First-principles data

compound	space group	case	theory	remark	result
Co1 Si2 Tc1 Th1	Cccm	-	r2SCAN	the magnetic order is undecided	net magnetic moment 0.00 μB/atom
Cs2 Hf2 O6 Pb1	R3	-	r2SCAN	-	shear modulus 29 GPa; Young's modulus 73 GPa
B6 Fe15 Rh8	Fm-3m	-	r2SCAN	-	density 8.61 g/cm³; energy above competing phases 56 meV/atom; cohesive energy 5.39 eV/atom; states at Fermi level 0.67 per eV per atom
CaCo2P2	I4/mmm	-	r2SCAN	-	formation energy -0.86 eV/atom
La1 Ru4 Si4 Y1	P4/mmm	-	r2SCAN	-	volume 17.2 Å³/atom
Ca1 Hf1 O6 Sr3	R-3c	-	r2SCAN	-	formation energy -3.28 eV/atom
Al2 Cu1 La2 Nd1 O9	P2/c	neutral vacant O site, μ_O at the O-rich limit	r2SCAN	-	formation energy 1.37 eV
Dy6 Ni16 Si7	Fm-3m	H interstitial defect	r2SCAN	4f moments left out	binding energy of one added H atom 0.52 eV; volume that one added H atom takes up 2.0 Å³; change of the cell's net moment with one H atom added 0.00 μB